First-principles data

According to DFT-PBEsol, Bi replacing Nb (Bi_Nb) in monoclinic NbTe4 [C2/c] (1 in every 6 substituted) has a lattice constant a of 9.188 Å, a lattice constant b of 9.217 Å, a lattice constant c of 6.974 Å, a mean distance from the doped site to its 8 nearest neighbours of 3.133 Å and a change in volume per atom of 3.083 %.

According to DFT-r2SCAN, Ta replacing Zr (Ta_Zr) (next to 6 Hf and 6 Zr) in hexagonal HfZr2 [P-62m] (25% Ta substitution) has a lattice constant a of 5.488 Å, a lattice constant c of 5.082 Å, a mean distance from the doped site to its 12 nearest neighbours of 3.127 Å and a change in volume per atom of -4.426 %.

According to DFT-PBEsol, N replacing O (N_O) (2-fold site) in trigonal Rb3NaRu2O8 [P-3m1] (1 in every 24 substituted) has a lattice constant a of 6.045 Å, a lattice constant c of 7.895 Å, a mean distance from the doped site to its nearest neighbour of 1.673 Å and a change in volume per atom of 0.130 %.

According to DFT-r2SCAN, monoclinic Sr4GeTeI2 [P2/m] has a lattice constant a of 8.304 Å, a lattice constant b of 4.744 Å and a lattice constant c of 8.370 Å.

At the DFT-r2SCAN level, orthorhombic Si2CGe [Cmm2] shows a lattice constant a of 6.996 Å, a lattice constant b of 14.05 Å and a lattice constant c of 4.899 Å.

At the DFT-HSE06 level, Fe replacing Ti (Fe_Ti) in baddeleyite-type TiO2 (1 in every 16 substituted) shows a lattice constant a of 4.814 Å, a lattice constant b of 4.832 Å, a lattice constant c of 5.070 Å, a mean distance from the doped site to its 7 nearest neighbours of 2.044 Å and a change in volume per atom of 0.875 %.

According to DFT-r2SCAN, orthorhombic Ag2SnTiS4 [Pmn21] has a lattice constant a of 9.055 Å, a lattice constant b of 6.610 Å and a lattice constant c of 6.393 Å.

At the DFT-r2SCAN level, orthorhombic CsCdZn3As3 [Pmm2] shows a lattice constant a of 4.231 Å, a lattice constant b of 4.311 Å and a lattice constant c of 10.79 Å.

According to DFT-PBEsol, CuTl2PbN6O12 [Fmmm] has a lattice constant a of 10.64 Å, a lattice constant b of 10.64 Å and a lattice constant c of 10.64 Å.

At the DFT-r2SCAN level, Br replacing Te (Br_Te) (site 3 of 3) in triclinic BaAg2GeSeTe3 [P1] (1 in every 12 substituted) shows a lattice constant a of 6.830 Å, a lattice constant b of 6.839 Å, a lattice constant c of 7.084 Å, a mean distance from the doped site to its 3 nearest neighbours of 3.103 Å and a change in volume per atom of -0.624 %.

According to DFT-HSE06, F replacing O (F_O) in rhombohedral CaTiO3 [R-3] (1 in every 24 substituted) has a lattice constant a of 5.297 Å, a lattice constant c of 15.05 Å, a mean distance from the doped site to its nearest neighbour of 2.144 Å and a change in volume per atom of 0.974 %.

According to DFT-PBEsol, Ti replacing Zr (Ti_Zr) in rhombohedral Mg2ZrNi9 [R-3m] (1 in every 4 substituted) has a lattice constant a of 4.695 Å, a lattice constant c of 23.37 Å, a mean distance from the doped site to its 20 nearest neighbours of 2.962 Å and a change in volume per atom of -0.571 %.

At the DFT-r2SCAN level, Lu replacing W (Lu_W) in tetragonal WO3 [P4/nmm] (1 in every 8 substituted) shows a lattice constant a of 5.364 Å, a lattice constant c of 4.058 Å, a mean distance from the doped site to its 5 nearest neighbours of 2.108 Å and a change in volume per atom of 4.694 %.

At the DFT-r2SCAN level, monoclinic Ga7AlN5P3 [Pm] shows a lattice constant a of 5.636 Å, a lattice constant b of 3.417 Å and a lattice constant c of 11.89 Å.

According to DFT-PBEsol, TaCo6Al5 [Cmmm] has a lattice constant a of 4.066 Å, a lattice constant b of 12.18 Å and a lattice constant c of 5.717 Å.

At the DFT-PBEsol level, Fe9Se8 [Fm-3m] (remark: doubtful) shows a lattice constant a of 10.34 Å, a density of 6.812 g/cm³, a mean distance to the nearest neighbour of 2.351 Å and a mean distance from Se to its 4 nearest neighbours of 2.354 Å.

At the DFT-r2SCAN level, Ag3AsS4 [I-42m] shows a lattice constant a of 5.726 Å and a lattice constant c of 11.10 Å.

According to r2SCAN+D3(BJ), PtSe [R-3m] has a lattice constant a of 3.739 Å, a lattice constant c of 19.42 Å, a density of 11.61 g/cm³, a mean distance to the nearest neighbour of 2.437 Å and a mean distance from Se to its 3 nearest neighbours of 2.437 Å.

According to DFT-r2SCAN, Zn substituting for Au in AuCu4Sn3 [Pmm2] (1 in 4) has a lattice constant a of 4.187 Å, a lattice constant b of 4.990 Å, a lattice constant c of 6.864 Å, a mean distance from the doped site to its 6 nearest neighbours of 2.601 Å and a change in volume per atom of -0.599 %.

According to DFT-r2SCAN, P substituting for Zn in zinc-blende ZnSe [F-43m] (1 in 16) has a lattice constant a of 5.696 Å, a mean distance from the doped site to its 4 nearest neighbours of 2.616 Å and a change in volume per atom of 1.619 %.

According to DFT-r2SCAN, monoclinic FePtNi4 [P2/m] has a lattice constant a of 3.612 Å, a lattice constant b of 3.634 Å, a lattice constant c of 5.639 Å, a density of 11.51 g/cm³, a mean distance to the nearest neighbour of 2.500 Å and a mean distance from Fe to its 12 nearest neighbours of 2.568 Å.

At the DFT-r2SCAN level, Ta replacing Pd (Ta_Pd) in pyrite-type PdN2 (1 in every 16 substituted) shows a lattice constant a of 4.988 Å, a mean distance from the doped site to its 6 nearest neighbours of 2.150 Å and a change in volume per atom of -1.715 %.

According to DFT-PBEsol, tetragonal Co2Fe [I4/mcm] has a lattice constant a of 5.484 Å, a lattice constant c of 4.381 Å, a density of 8.756 g/cm³, a mean distance to the nearest neighbour of 2.250 Å and a shortest distance between two atoms of 2.191 Å.

At the DFT-r2SCAN level, trigonal HfTaC2 [P3m1] shows a lattice constant a of 3.213 Å and a lattice constant c of 15.75 Å.